RhSi (space group P213), free-standing 0.44 nm diameter [110] nanowire, 8 atoms per repeat, as Rh4Si4; RPBE on rescaled r2SCAN geometries (remark: not checked against measurements; partly reconstructed from the ideal cut); per-atom excess energy E_exc vs. bulk (0 K) 1.184 eV per atom; effective surface energy γ_eff at 0 K (excess energy per nominal area) 1.60 J m-2